Calculated properties

ωB97X-D3(BJ) gives the product complex of the gas-phase protolysis RuOF4 + (CH3)2NNH2 → RuO(CH3N(CH3)NH)F3 + HF (singlet) a d(Ru–F) for the bond broken by the reaction of 3.76 Å, a Ru-F Mayer bond order (bond broken by the reaction) of 0.00, a d(H–N) for the bond broken by the reaction of 3.32 Å, a H-N Mayer bond order (bond broken by the reaction) of 0.00, a Ru–N distance (bond formed in the reaction) of 1.94 Å and a Ru-N Mayer bond order (bond formed by the reaction) of 1.41.